{"formula": "GaNiRuV", "sg": "I-4m2, tetragonal", "case": "(100) face, 7.6 Å thin film", "xc": "r2SCAN+rVV10", "E_surf [J m⁻²]": 2.82}
{"formula": "Si2CGe", "sg": "Fmm2, orthorhombic", "case": "(110) face, 9.7 Å thin film", "xc": "PBEsol", "E_surf [J m⁻²]": 1.16}
{"formula": "KZnSb", "sg": "P-6m2", "case": "(11-20) surface, 11.2 Å film", "xc": "HSE06", "E_surf [J m⁻²]": 0.43}
{"formula": "ZnAgGd2", "sg": "P4/mmm, tetragonal", "case": "(110) face, 7.6 Å thin film", "xc": "r2SCAN", "remark": "doubtful: it includes the strain energy of another functional's geometry", "E_surf [J m⁻²]": 1.06}